Calculated properties

Task: estimate the r²SCAN result for β-calcium tetraborate (110).
Answer: γ_surf 1.03 J m-2

Task: estimate the r2SCAN+rVV10 result for MgW₂S₇ (001) (space group C2, #5).
Answer: γ_surf 0.09 J m-2

Task: estimate the GGA-PBE result for a (100)-oriented surface of Pt₂Si (diplatinum silicide) (space group Fm3̄m, #225).
Answer: γ_surf 1.30 J m-2

Task: estimate the GGA-PBE result for Ba₂AuGe (001) (space group Pmma, #51).
Answer: γ_surf 0.26 J m-2